{"formula": "thermal ALD cycle Rh(acac)(CO)₂ / purge / H₂O / purge for Rh on Rh(211)", "case": "doses: 10 Pa for 2 s then 100 Pa for 10 s, with 5 s purges, acac: acetylacetonate", "xc": "a mean-field microkinetic model on rev-vdW-DF2 (worse than guessing on published processes)", "remark": "this model missed its lab check; every site acts as a step edge in the model; the precursor already loosens a ligand as it lands; the model has no sink for the precursor's carbon, so any that stays limits growth; saturation is unsure, as dense layers rebuild the surface; rests on which adsorbates are assumed to crowd each other; the precursor may go on decomposing, so the real window may end far lower; the film may be impure", "low-temperature edge of the ALD window for temperatures scanned from 50 to 400 °C [°C]": 125}
{"formula": "AB-type thermal ALD of Mo on Mo(110) (A = Mo(CH2CHCH2)Cp(CO)2, B = O₃)", "case": "doses: 10 Pa for 2 s then 100 Pa for 10 s, with 5 s purges", "xc": "a mean-field microkinetic model on optB88-vdW//rev-vdW-DF2 (worse than guessing on published processes)", "remark": "this model missed its lab check; the precursor already loosens a ligand as it lands; the model has no sink for the precursor's carbon, so any that stays limits growth; saturation is unsure, as dense layers rebuild the surface", "low-temperature edge of the ALD window for temperatures scanned from 50 to 400 °C [°C]": 400}
{"formula": "thermal ALD of Ru on Ru(10-15) from Ru(CH2CHCHCH2)(PhEt), then O3", "case": "doses: 10 Pa for 2 s then 100 Pa for 10 s, with 5 s purges, PhEt: ethylbenzene", "xc": "a mean-field microkinetic model on r2SCAN+rVV10//rev-vdW-DF2 (worse than guessing on published processes)", "remark": "this model missed its lab check; every site acts as a step edge in the model; the precursor already loosens a ligand as it lands; the model has no sink for the precursor's carbon, so any that stays limits growth; saturation is unsure, as dense layers rebuild the surface", "low-temperature edge of the ALD window for temperatures scanned from 50 to 400 °C [°C]": 200}